{"compound": "CoNi₂PdGe₄", "space_group": "Pm", "method": "DFT-PBEsol", "calculated density [g/cc]": 8.700, "⟨dNN⟩ [Å]": 2.349, "lattice parameter along the a axis [Å]": 5.397, "b lattice parameter [Å]": 3.424, "c-axis length [Å]": 5.922, "∠(a, c) of the conventional cell [deg]": 90.43}
{"compound": "Sn3ZrS3Se5", "space_group": "P3m1", "method": "rev-vdW-DF2", "effective mass of electrons [m0]": 0.47}
{"compound": "C₈H₈O₂S₂", "space_group": "P1̄", "method": "r2SCAN+D3(BJ)", "remark": "doubtful", "directionally averaged hole effective mass (harmonic mean) [m0]": 3.114}
{"compound": "TiRh₂Al₅", "space_group": "P2/m", "method": "DFT (r2SCAN)", "ΔHf [eV/atom]": -0.55}
{"compound": "Ni7CuIn4", "space_group": "P-6m2", "method": "DFT (r2SCAN)", "density of electronic states g(E) within roughly 0.4 eV on either side of the Fermi level [states/eV per atom]": 0.663}
{"compound": "Mg2MoInO6", "space_group": "R3", "system": "+2% biaxial strain in the (0001) plane, other dimensions held", "method": "hybrid DFT (HSE06)", "maximum atom-resolved spin moment [μB]": 0.876, "energy relative to the unstrained structure [meV atom⁻¹]": 10.46, "mean in-plane stress (negative in compression) [GPa]": 7.911}
{"compound": "Ba₂HfOS₃", "space_group": "Immm", "method": "hybrid DFT (HSE06)", "calculated direct band gap [eV]": 2.626}
{"compound": "Zr₂CoRh", "space_group": "Cmmm", "method": "DFT (r2SCAN)", "ΔHf [eV/atom]": -0.49}
{"compound": "Rh₃Ni₇", "space_group": "C2/m", "system": "+2% biaxial strain in the (100) plane, other dimensions held", "method": "MACE-MPA-0 (machine-learned potential)", "energy relative to the unstrained structure [meV atom⁻¹]": 13.86, "mean in-plane stress (negative in compression) [GPa]": 8.696}
{"compound": "KNaLiAg₃P₂", "space_group": "R3m", "system": "on the lattice of KNaLiAu3P2", "method": "SOGGA11-X", "calculated band gap Eg [eV]": 2.51}
{"compound": "Sc₅Ru₄In", "space_group": "P4/mmm", "method": "r2SCAN-L", "mean atomic volume [Å³ per atom]": 17.7}
{"compound": "C11H7N", "space_group": "P21", "system": "at 1.5 GPa", "method": "optB86b-vdW", "calculated band gap Eg [eV]": 2.49}